Simulation summary

Crystal, Case, Method, Remark, Highest harmonic wavenumber of H [1/cm], Bader charge of H [e]
interstitial hydrogen in low-density amorphous InGaZnO4 (4.75 g/cm³), "Zn–H–In bridge in charge state -1, Zn–H 1.68 Å, H–In 1.90 Å, min. H···O separation 2.69 Å", r²SCAN, a learned potential made the glass; this method's wavenumbers just missed their lab check, 1501, -0.44